[r2SCAN] Hf5AlSn2 (C2/c), Ta substituting for Hf (15-fold site), 1 in 20: length of lattice vector a = 12.29 Å, lattice parameter b = 11.03 Å, c-axis lattice parameter = 5.496 Å, average distance from the dopant site to its 15 nearest neighbors = 3.234 Å, volumetric strain based on volume per atom = -0.808 %
[r2SCAN] YPd5Al (P4/mmm), silver replacing palladium (12-fold site), on 1 of 20 sublattice sites: length of lattice vector a = 4.104 Å, c-axis lattice parameter = 7.003 Å, average distance from the dopant site to its 12 nearest neighbors = 2.917 Å, volumetric strain based on volume per atom = 0.465 %
[PBEsol] ScTe2 (Immm): length of lattice vector a = 3.889 Å, lattice parameter b = 5.919 Å, c-axis lattice parameter = 13.52 Å, calculated density = 6.408 g/cm^3, mean nearest-neighbour (NN) spacing = 2.901 Å, minimum atomic pair distance r_min = 2.876 Å
[r2SCAN] Zn2VO4 (Imma), indium replacing zinc (6-fold site), on 1 of 8 sublattice sites: length of lattice vector a = 5.971 Å, lattice parameter b = 5.832 Å, c-axis lattice parameter = 8.657 Å, average distance from the dopant site to its 6 nearest neighbors = 2.141 Å, volumetric strain based on volume per atom = 1.981 %
[PBEsol] ordered In0.5Al0.5Se (Cc), sulfur replacing selenium (site 2 of 2), on 1 of 16 sublattice sites: length of lattice vector a = 9.630 Å, lattice parameter b = 8.760 Å, c-axis lattice parameter = 6.417 Å, average distance from the dopant site to its 2 nearest neighbors = 2.280 Å, volumetric strain based on volume per atom = -0.487 %
[HSE06+D3] ScSb3Se4Te2 (Pm): length of lattice vector a = 7.076 Å, lattice parameter b = 4.033 Å, c-axis lattice parameter = 10.16 Å, calculated density = 5.782 g/cm^3, mean nearest-neighbour (NN) spacing = 2.774 Å, β (conventional cell) = 103.6 deg
[r2SCAN+D3(BJ)] TeAsI (C2/m), antimony replacing arsenic, on 1 of 12 sublattice sites: length of lattice vector a = 13.77 Å, lattice parameter b = 4.077 Å, c-axis lattice parameter = 9.128 Å, average distance from the dopant site to its 5 nearest neighbors = 3.012 Å, volumetric strain based on volume per atom = 1.046 %
[r2SCAN] RhP3 (Im-3), iron replacing rhodium, on 1 of 8 sublattice sites: length of lattice vector a = 7.984 Å, average distance from the dopant site to its 6 nearest neighbors = 2.243 Å, volumetric strain based on volume per atom = -1.586 %
[r2SCAN] NiAs-type TiSe, scandium replacing titanium, on 1 of 18 sublattice sites: length of lattice vector a = 3.443 Å, c-axis lattice parameter = 6.754 Å, average distance from the dopant site to its 6 nearest neighbors = 2.653 Å, volumetric strain based on volume per atom = 1.080 %
[r2SCAN] Hf8CN5 (P1): length of lattice vector a = 4.536 Å, lattice parameter b = 5.577 Å, c-axis lattice parameter = 8.494 Å
[HSE06] BaPtAs2O8 (C2/m): length of lattice vector a = 8.227 Å, lattice parameter b = 5.419 Å, c-axis lattice parameter = 7.912 Å
[r2SCAN] GaAlB2As4 (Amm2), Pb substituting for Ga, 1 in 4: length of lattice vector a = 3.706 Å, lattice parameter b = 7.349 Å, c-axis lattice parameter = 10.89 Å, average distance from the dopant site to its 4 nearest neighbors = 2.643 Å, volumetric strain based on volume per atom = 2.656 %
[r2SCAN] MgMoN2 (P6_3/mmc), platinum replacing magnesium, on 1 of 8 sublattice sites: length of lattice vector a = 2.917 Å, c-axis lattice parameter = 10.65 Å, average distance from the dopant site to its 6 nearest neighbors = 2.216 Å, volumetric strain based on volume per atom = 1.650 %
[r2SCAN] Yb2SnGe2 (P4/mbm), silicon replacing germanium, on 1 of 12 sublattice sites: length of lattice vector a = 7.335 Å, c-axis lattice parameter = 4.281 Å, mean distance between the dopant and the closest atom = 2.429 Å, volumetric strain based on volume per atom = -0.461 %
[r2SCAN] Ti3Al (Pm-3n), gallium replacing aluminum, on 1 of 8 sublattice sites: length of lattice vector a = 5.103 Å, average distance from the dopant site to its 12 nearest neighbors = 2.842 Å, volumetric strain based on volume per atom = -0.408 %
[r2SCAN] BaPdMnGa (Cm): length of lattice vector a = 7.780 Å, lattice parameter b = 4.492 Å, c-axis lattice parameter = 6.278 Å, calculated density = 6.126 g/cm^3, mean nearest-neighbour (NN) spacing = 2.755 Å, avg. distance from Pd to its 6 NNs = 2.649 Å